Al on Ti's site in amorphous Ru50Ti50, mean over sites / PBEsol on r²SCAN geometries (remark: not checked against measurements; a learned potential made the glass; only 1 site gave a value; sites were chosen for an easy hop of the host's atom) / energy gained on bringing a Ti vacancy from far away to a neighbouring site: 0.07 eV / energy barrier for hopping into an adjacent Ti vacancy: 1.09 eV
Au at an Ti site in a-TiSi, mean over sites / DFT (r2SCAN) (remark: not checked against measurements; a learned potential made the glass; some hops differ from the host atom's; only 1 site gave a value; sites were chosen for an easy hop of the host's atom) / energy gained on bringing a Ti vacancy from far away to a neighbouring site: 0.59 eV / relative activation energy for vacancy hopping vs Ti (barrier difference less binding): -1.00 eV
Ru at an Ti site in a-Ti42Si8N50, mean over sites / RPBE on r²SCAN geometries (remark: not checked against measurements; a learned potential made the glass; some hops don't start from their lowest state; some hops differ from the host atom's; sites were chosen for an easy hop of the host's atom) / energy gained on bringing a Ti vacancy from far away to a neighbouring site: 0.07 eV
Ag at an Ti site in a-Ti35Al15N50, mean over sites / DFT (r2SCAN) (remark: not checked against measurements; a learned potential made the glass; only 1 site gave a value; sites were chosen for an easy hop of the host's atom) / energy gained on bringing a Ti vacancy from far away to a neighbouring site: 0.37 eV / energy barrier for hopping into an adjacent Ti vacancy: 0.86 eV